First-principles data

crystal  space group  theory  result
BiSbO2I2  No. 99  r²SCAN+rVV10  calculated minimum direct band gap 1.98 eV
ZrGeTe3Se  No. 11  r²SCAN+rVV10  V/N 29.2 Å^3/atom
HfPtSi  No. 216  r2SCAN  crystal density 11.92 g/cc; ΔE vs. competing phases 54 meV/atom; cohesive energy 6.68 eV atom⁻¹
Na6ZnS4  No. 186  r²SCAN+rVV10, for one domain at 0 K  magnitude of d_33 along [001] 12.5 pC/N